Calculated properties

We ran r²SCAN+rVV10 on an isolated slab with 6 metal-atom layers built from bulk P21/c HfO2 in the (010) orientation (with 2 HCl taken up on each face per 26 Å² cell) (remark: not checked against measurements) and found that its mean d(M–OH) for surface OH bonded to 2 cations is 2.08 angstrom and its mean net Bader charge of OH bridging 2 cations at the surface is -0.65 e. We ran r²SCAN+rVV10 on a free-standing (011) film of 8 cation layers cut from polar orthorhombic (Pca21) Hf0.5Zr0.5O2 (polar axis c, Hf and Zr in alternate planes, 1×2 cell, with 3 × (OH⁻ added on the positive face and H⁺ added on the negative face) per 75 Å² cell) (remark: not checked against measurements; it may have no barrier to the lower form; only metastable) and found that its mean distance from OH to its 2 neighboring cations at the surface with positive polarization charge is 2.25 angstrom and its average Bader charge of OH coordinated to 2 cations on the positively polarized surface is -0.72 e. We ran r²SCAN+rVV10 on a freestanding ZrO2 membrane with (111) faces and 5 cation layers, derived from the polar oIII polymorph (Pca2_1) (polar axis c, with 3 H2O taken up on each face per 46 Å² cell) (remark: not checked against measurements) and found that its mean distance from OH to its 2 neighboring cations at the surface with positive polarization charge is 2.17 angstrom, its average Bader charge of OH coordinated to 2 cations on the positively polarized surface is -0.70 e, its mean distance from OH to its 3 neighboring cations at the surface with positive polarization charge is 2.34 angstrom, its average Bader charge of OH coordinated to 3 cations on the positively polarized surface is -0.72 e, its average M–H2O bond length for H2O attached to 1 metal center at the P+ surface is 2.36 angstrom and its average Bader charge qB of H2O attached to 1 cation on the positively polarised face is -0.01 e.